NO(ads) on RuAl(110), mixed Al–Ru termination (periodic surface cell of 1.01 square nanometres) was studied in rev-vdW-DF2, where its WF at 1.0 per nm² equals 5.00 eV, its mean Bader partial charge summed over each adsorbate, at 1.0 adsorbates per square nanometer equals -0.34 e, its WF at 3.9 per nm² equals 5.24 eV, its mean Bader partial charge summed over each adsorbate, at 3.9 adsorbates per square nanometer equals -0.35 e, its WF at 5.9 per nm² equals 5.29 eV and its mean Bader partial charge summed over each adsorbate, at 5.9 adsorbates per square nanometer equals -0.34 e.
Within HSE06-D3(BJ)//r2SCAN+rVV10, the reaction O-H* + MoO2Cl2 → O-MoO2Cl* + HCl (first ligand exchange) on hydroxylated monoclinic HfO2(-111), with 2.3 terminal OH, 2.3 bridging OH and 2.3 H2O per nm² (computational cell spanning 1.31 nm^2) (remark: other bonds change too) is found to have a calculated final-state band gap E_g of the thin slab (with surface states, without any gas-phase product) of 3.81 eV, a highest occupied level of the slab relative to the vacuum level after the reaction and removal of any gaseous product of -7.69 eV and an E_LUMO of the reacted slab vs. vacuum (any gas-phase product removed) of -3.88 eV.
Within rev-vdW-DF2, the band of the O-H stretch of weakly hydrogen-bonded OH bonded to Si (one mode per cell) at the reacting site before the step Hf-O-H* + ZnEt2 → Hf-O-ZnEt* + C2H6 (earlier: HfCl4 binds at O-H and loses Cl as HCl, then H2O replaces the grafted group's Cl with OH, releasing HCl (three times)) on α-cristobalite SiO2(101) surface with 4.9 single silanol groups per nm² (slab model with a cell area of 1.6 nm²) is found to have an average length of the bonds undergoing the stretching vibration of 0.975 Å.
Bromine incorporated on the selenium sublattice in alpha-bismuth selenide (Wyckoff 6c, CN = 3 (Bi), d_avg = 2.85 Å) was studied in DD-RSH-CAM + a hydrogenic model with r2SCAN's band mass (remark: spin-orbit coupling matters here, and is left out; this method missed its lab check), where its E(0/+1) - E_VBM equals 0.75 eV and its E_CBM - E(0/+1) equals 0.00 eV.
Within optB86b-vdW, the bilayer with HfS2 below and PtSSe above, AbC CaB stacking, PtSSe layered Se-Pt-S from the bottom (site order bottom to top, uppercase = anion, coherently strained layers) (remark: not checked against measurements; sensitive to the choice of valence shells) is found to have a ΔE_stack vs. AbC AbC of 80.55 meV per unit cell and a van der Waals gap (distance between facing atomic planes) of 3.614 Å.
Within r2SCAN meta-GGA, O vacancy with 2 added F atoms near the monoclinic HfO2(001)/amorphous SiO2 interface (6.2 Å into the a-SiO2 from interface 1) (remark: one site in one model; not checked against measurements) is found to have a binding energy of 2 F relative to free atoms (positive = bound), in charge state 0 before and after of 10.74 eV, a binding energy (positive if bound) relative to 2 free F atoms (Fermi level at mid-gap of monoclinic HfO2) of 10.74 eV and a binding energy (positive if bound) relative to 2 free F atoms (Fermi level at the CBM of monoclinic HfO2) of 10.74 eV.
Within HSE06 on r2SCAN geometries, an In atom (neighbours O at 2.10, 2.10, 2.11, 2.14 and 2.28 Å; nearest metal In at 3.11 Å; 2.84 Å from the defect) at an O vacancy (charge +2; the missing O was bonded to 2 In and 1 Zn; nearest metals Zn at 2.3 Å, In at 2.3 Å, In at 2.8 Å, In at 3.1 Å and In at 3.2 Å) in In-Ga-Zn oxide (amorphous, 2:1:3 metal atomic ratio) (remark: such values missed their lab check, which had only other elements; a learned potential made the glass) is found to have a C_Q(¹¹⁵In) of 343 MHz and an asymmetry parameter η of the electric field gradient tensor of 0.31.
Tin incorporated on the indium sublattice in bixbyite indium oxide (In site with S6 symmetry, charge state +1) was studied in r2SCAN + T-matrix (remark: not checked against measurements; the defect's scattering is probably a little low; a charged defect's resonance can depend on the cell's size), where its lowest resonant phonon-scattering frequency, sharp or broad, from the scattering phase shifts equals 3.7 THz.